[PBEsol] TiSi2 (titanium disilicide) [Fddd, orthorhombic], molybdenum atoms randomly occupying titanium lattice sites, Ti-site fraction 36%, overall site fraction 11.9/100: typical Mo–Mo nearest-neighbor distance = 3.19 angstrom, typical shortest Mo–Ti distance for each Mo atom = 3.16 angstrom, typical shortest Mo–Si distance for each Mo atom = 2.53 angstrom, typical Ti–Ti nearest-neighbor distance = 3.15 angstrom, typical shortest Ti–Si distance for each Ti atom = 2.52 angstrom, typical Si–Si nearest-neighbor distance = 2.49 angstrom
[PBEsol] MoSi2 (molybdenum disilicide) [I4/mmm, tetragonal], atomic site-swapping disorder, long-range order parameter S = 0.90 (S = 1 fully ordered, S = 0 fully random), ferromagnetic starting moments (remark: relaxed without spin): typical Mo–Mo nearest-neighbor distance = 3.15 angstrom, typical shortest Mo–Si distance for each Mo atom = 2.57 angstrom, typical Si–Si nearest-neighbor distance = 2.58 angstrom